| Formula | Case | Method | Remark | ΔBE(O 1s) relative to the O mean in the defect-free film [eV] |
|---|---|---|---|---|
| a-InGaZnO4 | O atom (neighbours In at 2.05 Å (which has 5 O), In at 2.09 Å (6 O), In at 2.16 Å (6 O); 2.6 Å from the defect) at interstitial H (charge -1; as H on metal; nearest metals In at 1.7 Å, Ga at 2.4 Å, In at 2.6 Å, In at 3.1 Å and In at 3.2 Å) | HSE06 ΔSCF on r2SCAN geometries | not checked against measurements; a learned potential made the glass; usually not the lowest form at this charge; without the cell's charged background, about 0.2 eV higher per unit of positive charge | -0.56 |